Calculated properties

We ran r2SCAN+U on MgFeGe2O6 in C2/c and found that its maximum phonon wavenumber is 889 cm-1, its highest Γ-point LO phonon wavenumber is 878 cm-1, its ⟨ωph⟩ is 397 cm-1, its TD derived from the average phonon frequency is 762 K, its largest phonon band gap is 72 cm-1 and its zero-point energy is 73.8 meV per atom.

When S1 Se2 Y2 in Cmcm is calculated with r²SCAN, the maximum phonon wavenumber is 337 cm-1, the highest Γ-point LO phonon wavenumber is 337 cm-1, the ⟨ωph⟩ is 157 cm-1, the TD derived from the average phonon frequency is 301 K, the largest phonon band gap is 0 cm-1 and the zero-point energy is 29.2 meV per atom.

When lithium hexafluorostannate (Li2SnF6) in P4_2/mnm is calculated with r²SCAN, the maximum phonon wavenumber is 632 cm-1, the highest Γ-point LO phonon wavenumber is 632 cm-1, the ⟨ωph⟩ is 303 cm-1, the TD derived from the average phonon frequency is 581 K, the largest phonon band gap is 0 cm-1 and the zero-point energy is 56.3 meV per atom.

We ran r²SCAN on As1 O3 Y1 in R3m and found that its maximum phonon wavenumber is 776 cm-1, its highest Γ-point LO phonon wavenumber is 750 cm-1, its ⟨ωph⟩ is 333 cm-1, its TD derived from the average phonon frequency is 639 K, its largest phonon band gap is 70 cm-1 and its zero-point energy is 61.9 meV per atom.